DFT results

When monoclinic CaCH2O3Cl (space group No. 12) (+1% biaxial strain in the (001) plane) is calculated with HSE06@PBE, the computed electronic band gap is 5.3 eV.

When monoclinic GeMg2N4Si (space group No. 7) (-1.5% uniaxial strain along [010]) is calculated with PET-OMat-S (machine-learned potential), the cell volume per atom is 11 Å^3/atom.

When rhombohedral BiPPbSn (space group No. 160) is calculated with PBEsol, the near-Fermi-level density of states (DOS, window half-width ≈ 0.2 eV) is 0.410 states/eV per atom and the average vF is 7.049 10⁵ m/s.

When hexagonal FeGe2Mn (space group No. 191) is calculated with PET-OMat-S (machine-learned potential), the bulk modulus is 131 GPa.

We ran PBEsol on Mo2CoNi (space group Pmmm) (on the lattice of Fe2CoNi) (remark: doubtful) and found that its average vF is 3.856 10⁵ m/s.

We ran PBEsol on HfZrTi2O8 (space group Cmm2) and found that its minimum optical phonon frequency ω_min at the Γ point (imaginary modes negative) is 41.63 cm^-1.

When trigonal S (space group No. 154) (+3% uniaxial strain along [1-100], other dimensions held) is calculated with PET-MAD-S 1.6+D3(BJ) (machine-learned potential), the minimum optical phonon frequency ω_min at the Γ point (imaginary modes negative) is 110.6 cm^-1.

We ran LAK on tetragonal AsMn2Na2Sb (space group No. 99) (-2.25% biaxial strain in the (001) plane) and found that its total magnetic moment per atom is 0.0 μB per atom.

When orthorhombic Br3Cl3Cs2GeSn (space group No. 47) (-1.5% biaxial strain in the (001) plane) is calculated with PBEsol, the mean in-plane stress (negative in compression) is -1.053 GPa.

We ran revPBE on orthorhombic Mo3NbTaTi (space group No. 35) and found that its near-Fermi-level density of states (DOS, window half-width ≈ 0.2 eV) is 0.899 states/eV per atom.

When tetragonal GeKLaO4 (space group No. 129) is calculated with MACE-MPA-0 (machine-learned potential), the minimum optical phonon frequency ω_min at the Γ point (imaginary modes negative) is 56.73 cm^-1.

We ran r2SCAN on forsterite (Mg2SiO4) (space group Pnma) and found that its electron effective mass m* is 0.42 mₑ.